Computed values

r²SCAN run on bixbyite indium sesquioxide (space group Ia3̄), zinc replacing indium, In site of C2 symmetry, q = 0, 1 unpaired e⁻ (remark: sensitive to a small gap between the defect's levels) finished: stretching force constant between Zn and O (the 2 nearest O) = 3.2 eV/Å², stretching force constant between Zn and O (the 3rd to 4th nearest O) = 0.7 eV/Å², stretching force constant between Zn and O (the 5th to 6th nearest O) = -0.1 eV/Å²